Crystal & Space group & Case & Method & Result \\
\hline
CsSrN$_{9}$ & C2/c & C on the N site (site 2 of 5), 1 in 36 & GAM & total magnetic moment per cell 1 Bohr magnetons; highest spin moment of any atom 0.413 Bohr magnetons \\
scheelite-type LuVO$_{4}$ & I4$_{1}$/a & Ge on the O site, 1 in 16 & PBEsol+U & total magnetic moment per cell 2 Bohr magnetons \\
MgO$_{2}$ & Pa$\bar{3}$ & Al on the Mg site, 1 in 16 & AM05 & total magnetic moment per cell 0.998 Bohr magnetons; highest spin moment of any atom 0.067 Bohr magnetons \\
beta-Y$_{2}$Si$_{2}$O$_{7}$ & C2/m & Re on the Si site, 1 in 6 & PBEsol+SOC & total magnetic moment per cell 0.907 Bohr magnetons; highest spin moment of any atom 0.677 Bohr magnetons; max. abs. orbital moment on a single atom 0.095 Bohr magnetons \\